{"formula": "LuAl2", "sg": "Fd-3m", "case": "on the lattice of YAl2", "xc": "r2SCAN meta-GGA", "density of states within about 0.2 eV of the Fermi level [states/eV per atom]": 0.539, "Drude plasma energy (mean over directions) [eV]": 4.389, "resistivity times mean free path, ρλ (mean over directions) [10⁻¹⁶ Ω m²]": 14.18}
{"formula": "Ta2MoN3", "sg": "P-6m2, no. 187", "xc": "DFT-LDA", "density of states within about 0.2 eV of the Fermi level [states/eV per atom]": 0.374}